DFT results

Within r²SCAN, trigonal Au2Al3 [P-3m1] is found to have a density of 8.95 g/cm³, an energy above competing phases of 92 meV/atom, a cohesive energy of 3.88 eV/atom and a states at Fermi level of 0.27 per eV per atom.
trigonal Li2TaN2F [P-3m1] was studied in optB86b-vdW, where its density equals 6.76 g/cm³ and its energy above competing phases equals 46 meV/atom.